Computed values

Formula, Symmetry, Theory, net spin moment [μ_B/atom]
Ga₅Ni₂Zr, I4/mmm, r²SCAN, 0.00
AuNb₂, P4/nmm, PBEsol, 0.00
ScAgTl₂F₆, Fm3̄m, r²SCAN+rVV10, 0.00
CuZnC₃N₃, Ima2, r²SCAN, 0.00
Mg₃Ca₃Te₂O₁₂, R3, r²SCAN, 0.00
carobbiite (potassium fluoride), -, r²SCAN, 0.00
ZnSc₃C, Pm3̄m, LDA, 0.18
ZrSi₂S₆, C2/m, vdW-DF-cx, 0.00
Nb₄N₅, I4/m, r²SCAN, 0.00
ZrI, R-3m, r²SCAN+rVV10, 0.00
Li3AlF6, R-3, r²SCAN, 0.00
Li5Pt3Sb3, P3m1, r²SCAN, 0.00
PbO, P213, r²SCAN+rVV10, 0.00
InPd₃, Pm3̄m, r²SCAN, 0.00
SnRb₂Te₅, I4/mcm, PBE, 0.00
Sr₄LiN₂F₃, C2/m, r²SCAN, 0.00
half-Heusler LuPdBi, F-43m, r²SCAN, 0.00
barium hexafluoroplumbate, P1̄, r²SCAN, 0.00
H₅O₂F, P2₁, r²SCAN+rVV10, 0.00
Ba2TiSnO6, Fm-3m, r²SCANh, 0.00
GaAgSeS, Pmm2, HSE06, 0.00
SrZn5, P6/mmm, r²SCAN+rVV10, 0.00
theophrastite (nickel hydroxide), -, r²SCAN, 0.00
CuGaGeSiAs4, I-4, r²SCAN, 0.00